Simulation summary

Task: estimate the r2SCAN+U result for a Ba₃NiNb₂O₉(011̄2) slab (#164) (terminated by a half-occupied layer of O, with Ba beneath).
Answer: surface relaxation Δz of the outer O atoms (relative to the slab center, outward positive) 0.39 Å